Calculated properties

rev-vdW-DF2 gives HCOOH* → CHOH* + O* on Ru(0001) with 1.3 nm⁻² of preadsorbed 1,3-cyclohexadiene (1.59 nm² cell, chd: 1,3-cyclohexadiene) (remark: this method missed its lab check on clean surfaces' barriers; the search may have missed a lower arrangement of the layer; any barrier to entering the layer is left out) an ETS − E(gas-phase reactant) of -0.13 eV.